Formula, Space group, Functional, Result
hexagonal VCa3CAs2, P-6m2, GGA-PBEsol, magnetic moment per atom 0.32 Bohr magnetons per atom
Ag5CuBi2, Pmm2, GGA-PBEsol, mean density of states in a window of roughly ±0.2 eV centred on EF 0.363 states/eV per atom